Calculated properties

HISS predicts that near-interfacial V_O in model 2 of an amorphous SiO₂/InGaZnO₄ bilayer, both layers amorphous (1.8 Å into the amorphous SiO2 from interface 1, total charge 0, reaction: Si-Si + H2 → Si-H + H-Si) (remark: one path at one site in one model; may include a change elsewhere in the stack; not checked against measurements) has an initial-state energy, E_IS, with the lone neutral site and H₂ in the gas phase as the energy zero of 0.11 eV, an E_TS − E(site⁰) − E(H₂, gas) of 1.82 eV and an E_FS relative to neutral site + H₂(g) of -2.00 eV.